Calculated properties

| compound | theory | remark | result |
|---|---|---|---|
| gas-phase reaction InCl2I + HI → InClI2 + HCl | CCSD(T)//ωB97X-D3(BJ) | - | 298 K reaction enthalpy -32.2 kJ/mol |
| the gas-phase protolysis ZnCl2 + (CH3)2NNH2 → Zn(CH3N(CH3)NH)Cl + HCl | CCSD(T)//ωB97X-D3(BJ) | - | 298 K reaction enthalpy 97.9 kJ/mol |
| gas-phase ligand exchange ScCp3 + AlCl3 → ScCp2Cl + AlCpCl2 | PW6B95-D3(BJ)//ωB97X-D3(BJ) | not checked against measurements | 298 K reaction enthalpy -43.1 kJ/mol |
| gas-phase reaction SnClF3 + HF → SnF4 + HCl | ωB97M-V//ωB97X-D3(BJ) | - | 298 K reaction enthalpy 37.0 kJ/mol; reaction free energy ΔG at 100 °C and 1 bar 40.0 kJ/mol; reaction free energy ΔG at 200 °C and 1 bar 40.7 kJ/mol; reaction free energy ΔG at 300 °C and 1 bar 41.5 kJ/mol; reaction free energy ΔG at 400 °C and 1 bar 42.3 kJ/mol |